We ran DFT-r2SCAN on shear displacement of 1/2[1$\bar{1}$0] across the (111) slip plane in indium arsenide in F$\bar{4}$3m (glide set) and found that its length of the slip vector, b is 4.320 angstrom. When shear displacement of 1/6[11$\bar{2}$] across the (111) slip plane in aluminum phosphide in F$\bar{4}$3m (glide set, on the plane adjacent to a pre-existing intrinsic stacking fault, as in twinning) is calculated with DFT-r2SCAN, the length of the slip vector, b is 2.236 angstrom. When shear displacement of 1/2[110] across the (001) slip plane in cadmium telluride in F$\bar{4}$3m (interplanar spacing 1.64 Å at the slip plane) is calculated with DFT-r2SCAN, the length of the slip vector, b is 4.637 angstrom. We ran DFT-r2SCAN on shear displacement of 1/3[1$\bar{1}$00] across the (0001) slip plane in rhenium in P6$_3$/mmc (compressed by 3% perpendicular to the plane, with the work term for that constant stress included) and found that its length of the slip vector, b is 1.593 angstrom.